formula & system & functional & remark & result \\
\hline
amorphous form of InGaZnO4 & O atom (bonded to 1 In, 1 Ga and 1 Zn; 2.75 Å from the defect) at an O vacancy holding one H (charge +1; as H on metal; the missing O was bonded to 3 In and 1 Zn; nearest metals Zn at 1.9 Å, In at 2.0 Å, In at 2.4 Å, In at 2.4 Å and Ga at 3.5 Å) & DFT (r2SCAN) & such values missed their lab check; a learned potential made the glass & electric quadrupole coupling constant C_Q of the O-17 nucleus 4.31 MHz; ηQ 0.61 \\
In-Ga-Zn oxide (amorphous, 4:2:3 metal atomic ratio) & O atom (bonded to 1 In, 1 Ga and 2 Zn at 1.88 to 2.18 Å), melt-quench model no. 5, without defects & DFT (r2SCAN) & such values missed their lab check; a learned potential made the glass & electric quadrupole coupling constant C_Q of the O-17 nucleus -2.82 MHz; ηQ 0.19 \\
amorphous form of Ga2O3 & O atom (bonded to 3 Ga at 1.82 to 1.87 Å), melt-quench model no. 2, without defects & LAK on r2SCAN geometries & such values missed their lab check; a learned potential made the glass & electric quadrupole coupling constant C_Q of the O-17 nucleus 4.96 MHz \\
In-Zn-O in the amorphous phase (In:Zn at. ratio 1:2) & O atom (bonded to 2 In and 2 Zn; 3.05 Å from the defect) at an O vacancy holding one H (charge +1; as H on metal; the missing O was bonded to 2 In and 2 Zn; nearest metals Zn at 1.9 Å, In at 2.1 Å, In at 2.3 Å, Zn at 2.9 Å and Zn at 3.5 Å) & HSE06 on r2SCAN geometries & such values missed their lab check; a learned potential made the glass & electric quadrupole coupling constant C_Q of the O-17 nucleus 2.07 MHz \\
In-Ga-O in the amorphous phase (In:Ga at. ratio 1:1) & O atom (bonded to 1 In and 3 Ga at 1.89 to 2.20 Å), melt-quench model no. 3, without defects & LAK on r2SCAN geometries & such values missed their lab check; a learned potential made the glass; the sign means little, as η is near 1 & electric quadrupole coupling constant C_Q of the O-17 nucleus -2.03 MHz \\
In-Ga-Zn oxide (amorphous, 5:1:6 metal atomic ratio) & O atom (bonded to 1 In, 1 Ga and 1 Zn; 2.60 Å from the defect) at an O vacancy holding one H (charge +1; as H on metal; the missing O was bonded to 1 In, 1 Ga and 1 Zn; nearest metals Ga at 1.8 Å, In at 2.0 Å, Zn at 2.8 Å, In at 3.4 Å and Zn at 3.7 Å) & HSE06 on r2SCAN geometries & such values missed their lab check; a learned potential made the glass & electric quadrupole coupling constant C_Q of the O-17 nucleus 5.18 MHz \\
amorphous In-Ga-Zn oxide (In:Ga:Zn = 1:3:6) & O atom (bonded to 1 In, 1 Ga and 2 Zn at 1.89 to 2.48 Å), defect-free, quenched sample 4 & r2SCAN with semicore states & such values missed their lab check; a learned potential made the glass; the sign means little, as η is near 1 & electric quadrupole coupling constant C_Q of the O-17 nucleus -4.22 MHz \\
In-Zn-O in the amorphous phase (In:Zn at. ratio 1:1) & O atom (bonded to 4 In; 3.37 Å from the defect) at interstitial H (charge -1; as H on metal; nearest metals Zn at 1.6 Å, In at 1.9 Å, Zn at 2.4 Å, Zn at 2.7 Å and In at 2.8 Å) & HSE06 on r2SCAN geometries & such values missed their lab check; a learned potential made the glass; usually not the lowest form at this charge & electric quadrupole coupling constant C_Q of the O-17 nucleus 3.13 MHz \\